- Sb0.125Y1.875O3 (Ia-3, #206), configurationally random alloy: r²SCAN ⟨dNN(Y–O)⟩ 2.29 angstrom, ⟨dNN(Sb–O)⟩ 2.36 angstrom
- Zn0.25Ni0.75WO4 (P2/c, #13), configurationally random alloy: r2SCAN+U ⟨dNN(Ni–O)⟩ 2.07 angstrom, ⟨dNN(Zn–O)⟩ 2.09 angstrom
- SrMo0.65W0.35O4 (I4_1/a, #88), configurationally random alloy: r²SCAN ⟨dNN(W–O)⟩ 1.79 angstrom, ⟨dNN(Mo–O)⟩ 1.77 angstrom
- Nb5Se3Te (I4/m), random alloy: r²SCAN ⟨dNN(Nb–Se)⟩ 2.70 angstrom, ⟨dNN(Nb–Te)⟩ 2.85 angstrom
- Nb3Te0.25Au0.75 (Pm-3n, #223), configurationally random alloy: r²SCAN ⟨dNN(Nb–Te)⟩ 2.93 angstrom, ⟨dNN(Nb–Au)⟩ 2.93 angstrom
- Mn0.133Ga0.867Sb (F-43m, #216), configurationally random alloy: r2SCAN+rVV10 ⟨dNN(Ga–Sb)⟩ 2.64 angstrom, ⟨dNN(Mn–Sb)⟩ 2.67 angstrom
- ZnSb0.5Ta1.5O6 (P4_2/mnm, #136), configurationally random alloy: r²SCAN ⟨dNN(Ta–O)⟩ 1.99 angstrom, ⟨dNN(Sb–O)⟩ 1.99 angstrom
- CuGaSe0.75Te1.25 (I-42d, #122), configurationally random alloy: r2SCAN+rVV10 ⟨dNN(Cu–Te)⟩ 2.55 angstrom, ⟨dNN(Cu–Se)⟩ 2.42 angstrom, ⟨dNN(Ga–Te)⟩ 2.62 angstrom, ⟨dNN(Ga–Se)⟩ 2.46 angstrom